First-principles data

r²SCAN run on ordered PbHf₀.₅Ti₀.₅O₃ (Fm3̄m), +2.4% [110] uniaxial strain, lateral dimensions fixed (remark: doubtful) finished: electron effective mass = 0.89 electron masses
PBEsol run on cubic Li₃Bi (Fm3̄m), biaxially strained by -1.2% in the (001) plane finished: electron effective mass = 0.35 electron masses
revTPSS run on BaAl₂ZrO₆ (I4̄2m) finished: electron effective mass = 1.91 electron masses
PBEsol run on ordered Mg₀.₅Hg₀.₅S (R3m) finished: electron effective mass = 0.10 electron masses
PW91 run on ScGaAl2N4 (P3m1), -1.5% biaxial strain in the (0001) plane finished: electron effective mass = 1.05 electron masses
r2SCAN+D4 run on CaMg2Sb2 (P-3m1), on the lattice of CaMg2Bi2 finished: electron effective mass = 0.31 electron masses
LDA run on ZrPCl (P3m1) finished: electron effective mass = 0.97 electron masses
PBEsol run on Sc₂ZnSiO₆ (P2₁/c), [100]–[010] shear strain: +2.25% finished: electron effective mass = 2.11 electron masses